DFT results

According to DFT-LDA, a nanosheet of Sn2S3Se (remark: doubtful) has an EA of 5.49 eV. According to GGA-PBEsol, a nanosheet of GeBi2Te4 (both in-plane lattice constants changed by +1%) (remark: doubtful) has an EA of 4.98 eV.